Calculated properties

Q: What does r²SCAN molecular dynamics give for the recoil ejection of Al(NH2) from the surface of AlN(10-10) with NH2 on all top-layer Al sites and H on all top-layer N sites, one per site (one run with Al(NH2) recoiling as a unit at an initial 17.25 eV along the outward normal, bound to the surface by 3 Al–N bonds, its Al starting 2.49 Å below the uppermost atom, 0.93 nm² supercell at 0 K)?
A: The sum of the sphere-projected local magnetic moments on the Al(NH2) at 62.3 fs is 0.26 μB, the sum of the sphere-projected local magnetic moments on the Al(NH2) at 78.66 fs is 0.04 μB and the sum of the sphere-projected local magnetic moments on the Al(NH2) at 94.94 fs is 0.00 μB.